DFT results

ordered Hf0.75Zr0.25SSe [No. 156], 2D sheet, 2 layers thick / HSE06@PBE / computed band gap: 1.44 eV
Ge4H, sheet, with F for the outermost H / PBEsol (remark: doubtful: the gap is so narrow that the bands may be crossed or inverted) / computed band gap: 0.08 eV
WMoTe3Se, sheet / LDA / computed band gap: 1.27 eV
tungsten disulfide (WS2) [No. 8] / PBE / computed band gap: 0.90 eV; vs lab value: WS2 (2H, P63/mmc): band gap 1.3 eV (bulk)